Simulation summary

When C on In's site in wurtzite InN in P63mc (charge +1, C relaxed off the site, no free-carrier scattering, 1e20 defects/cm³, averaged over directions) is calculated with r2SCAN + T-matrix and Boltzmann transport (remark: this method missed its lab check on dopants that give free carriers; the defect's scattering is probably a little low), the κph at 300 K for a 20 nm phonon-boundary scattering length is 7.45 W/m·K, the κph at 300 K for a 100 nm phonon-boundary scattering length is 12.1 W/m·K and the κph at 300 K for a 1000 nm phonon-boundary scattering length is 16.8 W/m·K.
When GeO2/Ge(001) interface with a nearby oxygen vacancy (depth in a-GeO2 = 0.4 Å, relative to interface 1) is calculated with r²SCAN (remark: one site in one model; shallow levels aren't counted), the q for all EF within the Ge band gap is 0.00 e.
We ran HSE on Si_{B}–S_{N} in BN in F-43m, #216 (ground-state structure at each charge state q) (remark: the pair may not be bound; not checked against measurements) and found that its change in charged-state formation energy at EF = VBM, q = +2, hydrostatic ΔV/V = -1.5% is 635 meV, its change in charged-state formation energy at EF = VBM, q = +2, hydrostatic ΔV/V = +1.5% is -619 meV, its E_f(ε) − E_f(0) for charge state q = +2 with EF at the VBM, biaxial strain ε = -2% in the (001) plane, most favorable orientation is 1540 meV, its E_f(ε) − E_f(0) for charge state q = +2 with EF at the VBM, biaxial strain ε = +2% in the (001) plane, most favorable orientation is -916 meV, its change in defect formation energy at -1% strain under uniaxial stress along [110] for charge state +2, most favorable orientation, Fermi level at the VBM is 422 meV and its change in defect formation energy at +1% strain under uniaxial stress along [110] for charge state +2, most favorable orientation, Fermi level at the VBM is -248 meV.
We ran r2SCAN+rVV10 on a free-standing (010) film of 6 cation layers cut from polar orthorhombic (Pca21) ZrO2 (polar axis c, 2×1 cell, bare, doped with 2 N for O and 1 O vacancy per 54 Å² cell, dopants in the middle layers) (remark: not checked against measurements) and found that its average number of cations coordinated to N is 4, its average bond length d_avg at the N site is 2.145 Å, its average atoms-in-molecules (AIM) charge on nitrogen is -1.65 e, its N–N NN distance is 3.56 Å, its minimum distance between N and the oxygen vacancy is 3.94 Å and its mean bond-vector change far from the dopant atoms is 0.10 Å.
We ran RPBE on lattice diffusion of O in fcc Ir (remark: the same calculation in r2SCAN missed its lab check) and found that its energy difference between substitutional O and the most stable state of O there is 0.00 eV and its relative energy of interstitial O, referenced to the most stable O state there is 0.42 eV.
When gaseous RuMe(CO)2 (name: dicarbonyl(methyl)ruthenium) is calculated with G0W0@ωB97X-D3(BJ)//ωB97X-D3(BJ) (remark: not checked against measurements), the electron binding energy of occupied level 7, numbered downward from the highest with degenerate levels taken together is 9.8 eV, the electron binding energy of occupied level 8, numbered downward from the highest with degenerate levels taken together is 13.5 eV, the electron binding energy of occupied level 9, numbered downward from the highest with degenerate levels taken together is 15.5 eV, the electron binding energy of occupied level 10, numbered downward from the highest with degenerate levels taken together is 16.0 eV, the electron binding energy of occupied level 11, numbered downward from the highest with degenerate levels taken together is 18.8 eV and the electron binding energy of occupied level 12, numbered downward from the highest with degenerate levels taken together is 21.3 eV.
We ran transition-state theory on r2SCAN+rVV10 on the reaction Se-Se + HF → Se-F + H-Se of one molecule with one Se-Se bond in amorphous As2Se3 (at one 2.35 Å bond picked for a low transition state, for a low product and as typical, with the attacked Se bonded to 1 Se and 1 As, and the leaving Se to 1 Se and 1 As at an angle of 101° to the bond) (remark: not checked against measurements; a learned potential made the glass; other bonds change too; the highest of 2 saddles; the attacked bond doesn't fully break; no tunnelling or back reaction) and found that its pre-exponential factor including the ZPE term at 25 °C (log10 of the value in s⁻¹) is 13.6, its log₁₀ of the elementary-step rate constant in s⁻¹ once the molecule has reached the bond, at 400 °C is -1.7, its log10(r/s⁻¹) for the per-bond rate r at 400 °C and an equilibrium gas pressure of 1 bar is -6.0, its pre-exponential factor including the ZPE term at 400 °C (log10 of the value in s⁻¹) is 12.9, its log₁₀ of the elementary-step rate constant in s⁻¹ once the molecule has reached the bond, at 900 °C is 4.3 and its log10(r/s⁻¹) for the per-bond rate r at 900 °C and an equilibrium gas pressure of 1 bar is -0.7.
When the (110) facet of CuAu intermetallic in P4/mmm, #123 (L1₀ ordered, 17.1 Å slab, 1×1 in-plane cell, relaxed, split between planes 1.42 Å apart, Cu outermost on one side and Au on the other, Au atom lying 1.15 Å below the top Cu-side atom) is calculated with r²SCAN, the outward relaxation relative to the bulk-terminated position is 0.05 Å, the lateral atomic relaxation from the bulk-truncated position is 0.00 Å, the Bader charge is -0.42 e and the d_min(Au-Cu) is 2.564 Å.
When aqueous-phase Si–Cl cleavage through HF attack on a Si(SiH3)3–Cl cluster representing silicon after halogen etching (1 M etchant, no further explicit water, direct path not via an adduct) is calculated with ωB97M-V/SMD//B3LYP-D4 (remark: this method missed its lab check), the relative Gibbs energy of the pre-reactive complex (25 °C, separated reactants as zero) is 22.9 kJ/mol, the Gibbs free energy of the transition state (Si–F formation, Si–Cl cleavage and H transfer) relative to the separated reactants at 25 °C is 152.4 kJ/mol and the ΔGPC relative to isolated reactants (T = 25 °C) is 10.6 kJ/mol.
When the reaction Si2H6* → SiH3SiH2* + H* on Si-terminated IrSi(011) (axes b < a < c) precovered with 2.5 CH2CHCH2 per nm² (1.57 nm² of surface per periodic cell) is calculated with RPBE//rev-vdW-DF2 (remark: it may split as it lands; the saddle has no imaginary mode on a rigid slab; the saddle is mainly another motion than the bond's breaking; the reactant is unbound in this method, so this means little), the forward barrier Ea,fwd, referenced to the adsorbed reactant is 0.48 eV.
We ran r²SCAN on an In atom (bonded to 5 O; 3.61 Å from the defect) at interstitial H (charge -1; as H on metal; nearest metals Ga at 1.7 Å, In at 1.8 Å, Ga at 2.7 Å, In at 3.1 Å and Ga at 3.3 Å) in amorphous indium gallium oxide with an atomic In:Ga ratio of 1:1 (remark: not checked against measurements; a learned potential made the glass; usually not the lowest form at this charge; includes a lasting rearrangement of the glass; without the cell's charged background, about 0.2 eV higher per unit of positive charge; with the core hole its sign may differ) and found that its In 1s binding energy shift without final-state effects, relative to the In average in the defect-free film is 0.10 eV and its initial-state In 1s core-level shift (CLS) from the same atom's binding energy in the pristine structure is 0.02 eV.
When the recoil ejection of Ge from the surface of O/Ge(100) at a coverage of 0.8 nm⁻² (substrate initially bare with p(2×2) buckled dimers) (kick along the outward normal to the Ge atom, which has 2 Ge-Ge and 1 Ge-O bonds to the surface and lies 0.07 Å below the highest atom, 1.28 nm² cell at 0 K, one trajectory after a recoil of 6.258 eV, the departing fragment being the kicked atoms with any ligands that hung on them, less any that have broken away) is calculated with r2SCAN molecular dynamics, the height gained by the departing fragment at t = 14.26 fs is 0.57 Å, the height gained by the departing fragment at t = 26.61 fs is 1.01 Å, the height gained by the departing fragment at t = 43.88 fs is 1.52 Å, the height gained by the departing fragment at t = 67.88 fs is 2.04 Å, the height gained by the departing fragment at t = 94.88 fs is 2.50 Å and the height gained by the departing fragment at t = 127.88 fs is 3.04 Å.
We ran r²SCAN on H_{i}–C_{As} in AlAs (aluminum arsenide) (0 charge state, C_3v configuration) and found that its defect bond length d_C-H from a single-k-point calculation in the 64-site supercell is 1.124 Å and its net integrated spin magnetization is 0 Bohr magnetons.
When Cr_{i}–In_{Si} in Si (ground-state structure at each charge state q) is calculated with r²SCAN, the relaxation volume (charge state +1, electron reservoir at the VBM) is 17.6 Å³, the relaxation volume in charge state +1 with the Fermi level at the conduction band minimum is 14.7 Å³, the biaxial strain coefficient of the defect formation energy ((001) plane, tensile positive), lowest value over all orientations, charge state +1, Fermi energy at the valence-band edge is -154 meV/%, the maximum dE_f/dε over defect orientations for biaxial tensile strain in the (001) plane, q = +1, EF at the VBM is -95 meV/%, the rate of change of the formation energy with uniaxial-stress tensile strain along [110], q = +1, Fermi energy at the valence band edge, lowest value over orientations is -90 meV/% and the strain coefficient of the formation energy (tension positive) for uniaxial loading along [110] with free lateral relaxation, most positive over orientations, charge +1, Fermi level at EV is -15 meV/%.
We ran r²SCAN on an ordered alloy with bismuth at a site fraction x = 1/8 on the phosphorus sublattice of InP (indium phosphide) in F-43m, #216 (F-43m In8P7Bi cell, zero net charge, [111] tensile loading, transverse and shear stresses relaxed) and found that its transverse strain perpendicular to the loading direction and to [1-10] at 1% tensile strain is -0.2 %, its transverse strain perpendicular to the loading direction and to [1-10] at 2.5% tensile strain is -0.5 %, its transverse strain perpendicular to the loading direction and to [1-10] at 5% tensile strain is -1.0 %, its transverse strain perpendicular to the loading direction and to [1-10] at 7.5% tensile strain is -1.4 %, its transverse strain perpendicular to the loading direction and to [1-10] at 10% tensile strain is -1.7 % and its transverse strain perpendicular to the loading direction and to [1-10] at 12.5% tensile strain is -1.9 %.
We ran PBEsol ΔSCF on r2SCAN+rVV10 geometries on a C atom (in C5H7CuO2; bonded to O and 2 C; one of 2 alike) of the adsorbed product of the step O-H* + Cu(acac)2 → O-Cu(acac)* + Hacac on α-cristobalite SiO2(101) surface with 4.9 single silanol groups per nm² (adsorbed at an areal density of 0.61/nm²) (remark: its lab check passed, but had no case like this; the product may have lower forms) and found that its EB(C 1s) (adsorbate-free surface E_vac = 0, calibrated to one experimental line) is 292.82 eV.
We ran r2SCAN+rVV10//rev-vdW-DF2 on AlH3(N(CH3)3) adsorbed on Al/Ni-terminated NiAl(110) precovered with 3.0 (EtCp) per nm² (1.64 nm² cell) (remark: the same calculation in rev-vdW-DF2 missed its lab check on clean surfaces) and found that its E_ads (negative if bound) is -1.43 eV.
We ran r²SCAN on an O atom (bonded to 2 Ga and 1 Zn; 3.61 Å from the defect) at an O vacancy with one H 4.3 Å away (charge +1; as H on metal; the missing O was bonded to 2 In and 1 Ga; the metals nearest to the vacant site are Ga at 1.9 Å, In at 2.4 Å, In at 2.9 Å, Zn at 3.3 Å and Zn at 4.0 Å) in InGaZnO4 in a low-density amorphous state at 4.75 g/cm³ (remark: such values missed their lab check; a learned potential made the glass) and found that its C_Q (e²qQ/h) of ¹⁷O is 5.44 MHz and its EFG asymmetry parameter η is 0.64.
When Re_{Al} in InAl7N8 (indium aluminum nitride) in Cm, #8 (ordered-alloy cell, site 4b, N coordination number 4, mean interatomic distance to these N atoms 1.90 Å) is calculated with r2SCAN with HSE06 band edges (remark: spin-orbit coupling matters here, and is left out; less sure for a partly filled d or f shell; a charge may not be stable; an unsure finite-size correction; the host's gap may be too narrow), the (4+/3+) defect level above the top of the valence band is 0.21 eV and the (4+/3+) defect level below the bottom of the conduction band is 4.32 eV.
We ran HISS on a regular Si–O bond near the SiO2/4H-SiC interface on the polar faces, model 3 (0.2 Å into the amorphous SiO2 from interface 1, the Si face, (0001), of 4H-SiC against SiO2, total charge 0, reaction: Si-O + NH3 → Si-NH2 + H-O) (remark: one path at one site in one model; the bonds that change differ from those named; not checked against measurements) and found that its energy of the reaction-path starting point relative to the neutral site and NH3 at infinite separation is -0.38 eV, its TS energy referenced to the separated reactants, neutral site and gas-phase NH3 is 1.84 eV and its energy change from the isolated neutral site and gaseous NH3 to the final state is 0.66 eV.
When Ni_{Al} in α-Al2O3 in R-3c, #167 (charge 0, spin 1/2, about C1 symmetry, nucleus: O with 1 Ni at 1.87 Å and 3 Al at 1.87 to 2.00 Å, 1.87 Å from the atom with the most spin) is calculated with HSE, the smallest-magnitude principal value of the ¹⁷O hyperfine tensor is -3.77 MHz, the intermediate-magnitude principal value of the ¹⁷O hyperfine tensor is -3.97 MHz, the ¹⁷O A-tensor eigenvalue of largest magnitude is 12.2 MHz and the core correction A1c to the ¹⁷O Fermi-contact hyperfine coupling is -5.73 MHz.
When Ge_{Al} in GaAlSb2 (gallium aluminum antimonide) in P-4m2, #115 (ordered alloy, elemental reference states for all atomic chemical potentials) is calculated with rev-vdW-DF2 with HSE06 band edges (remark: not checked against measurements), the defect formation energy at mid-gap is 0.86 eV and the thermodynamically stable charge state at EF = E_VBM + Eg/2 is 1 e.
When V_O–H complex near the a-ZrO2/a-Al2O3 interface (depth in a-Al2O3 = 0.9 Å, relative to interface 1) is calculated with HSE (remark: one site in one model), the net spin magnetic moment in charge state 0 is 1 Bohr magnetons, the d(H–Al), shortest bond of the H atom, q = 0 is 1.666 Å, the intrinsic atomic orbital charge, H atom, q = 0 is -0.28 e and the maximum on-site spin moment from Hirshfeld partitioning, on Zr, charge state 0 is 0.45 Bohr magnetons.
We ran HSE06-D3(BJ)//r2SCAN+rVV10 on the reaction SiH3* → SiH2* + H* (decomposition of an adsorbed fragment; the group's H moves to a surface Si atom that is three or more bonds from its site) at the two atoms of one dimer (Si-SiH3 and Si-H) on otherwise clean Si(001)-(2×1) with one C substituent in the nearest equivalent top site unbonded to the site (cell cross-section 2.36 nm² parallel to the surface) (remark: r2SCAN+rVV10 missed its lab check on barriers; a bare dimer is flat rather than buckled in some state; a lower path may exist; a spin crossing wasn't calculated; a structure isn't fully relaxed; its electronic state is in doubt) and found that its forward activation energy is 1.02 eV and its energy barrier of the reverse step is 0.41 eV.
We ran LAK on r2SCAN geometries on a Zn atom (with a share of the trapped electrons; neighbours O at 1.95, 2.04 and 2.34 Å; nearest metal Ga at 2.41 Å; 2.73 Å from the defect) at interstitial H (charge -1; as a hydroxyl; nearest metals Zn at 2.2 Å, Ga at 2.5 Å, Zn at 2.5 Å, Zn at 2.7 Å and Ga at 3.0 Å) in amorphous gallium zinc oxide with an atomic Ga:Zn ratio of 1:1 (remark: such values missed their lab check; a learned potential made the glass; metals trap two of the electrons; the sign means little, as η is near 1) and found that its electric quadrupole interaction constant C_Q(⁶⁷Zn) is 27.4 MHz and its EFG asymmetry parameter η is 0.94.
When an O atom (bonded to 3 Ga; 2.71 Å from the defect) at an O vacancy (charge 0; the missing O was bonded to 2 Ga and 1 Zn; nearest metals Ga at 1.4 Å, Ga at 1.7 Å, Zn at 2.3 Å, Ga at 3.1 Å and Ga at 3.1 Å) in amorphous gallium zinc oxide with an atomic Ga:Zn ratio of 2:1 is calculated with HSE06 on r2SCAN geometries (remark: such values missed their lab check; a learned potential made the glass), the C_Q (e²qQ/h) of ¹⁷O is 4.91 MHz.
We ran HSE on a normal As–As bond plus one extra H atom near the interface of Al2O3 with As-terminated GaAs(001) (1.0 Å beneath the top (001) surface of GaAs, As-terminated, in contact with Al2O3, interface 1) (remark: one site in one model; includes a wider rearrangement of the stack; not checked against measurements) and found that its H dissociation energy to an interstitial site 7.3 Å into GaAs, EF at EV of GaAs (positive if bound) is 0.32 eV.
When interstitial H near the Al2O3–InAs(001) interface (In-terminated InAs) (0.9 Å into the amorphous Al2O3 from interface 2, the lower cation-terminated (001) face of InAs against Al2O3, bonded to 1 O at charge +1, bonded to 1 Al at charge -1, Fermi level at the VBM of InAs, against H2 molecules) is calculated with r²SCAN (remark: one site in one model; includes a wider rearrangement of the stack; not converged with the cell's size; not checked against measurements), the E_form(q = +1) is -1.04 eV.
We ran r²SCAN on the defect formed when N substituted on the Au site rearranges in AuAl intermetallic in P21/m, #11 (starting from Au Wyckoff 2e (nearest neighbor Al, 2.59 Å), monoclinic β = 92°) (remark: not checked against measurements; a lower pair with a displaced host atom isn't counted; a host atom left its site as it relaxed) and found that its E_f − E_f,min for N sites, Au-rich limit bounded by zero native defect formation energy is 0.09 eV, its E_f − E_f,min for N sites, Al-rich limit bounded by zero native defect formation energy is 0.09 eV and its defect formation energy relative to the lowest-energy N site, with chemical potentials halfway between their extremes is 0.09 eV.
When randomly placed Ga atoms on Al sites in CuAl2 in I4/mcm (6.2 per 100 lattice sites, or 9% of the Al sites) is calculated with LDA on PBEsol geometries, the Fermi-level DOS per atom is 0.33 states/(eV atom).
We ran r2SCAN+rVV10 on HfO2:(Sr,Mo) in the polar Pca2₁ phase, on 6.25% and 6.25% of cation sites respectively (mechanically free, single SQS configuration Hf28Sr2Mo2O64, uniform polarization flip, spacer layers turn polar and polar layers turn into spacers) and found that its transition-state cell volume normalised by the number of cation sites is 34.07 Å³ and its calculated band gap (at the transition state) is 2.23 eV.
When the Ti(0001) slab with a single Zn-for-Ti substitution at 4.5 Å depth is calculated with RPBE on rescaled rev-vdW-DF2 geometries (remark: the same calculation in rev-vdW-DF2 missed its lab check on pure metals; magnetic, but relaxed without spin), the Zn_Ti defect formation energy with chemical potentials from solid Zn and solid Ti is -0.32 eV.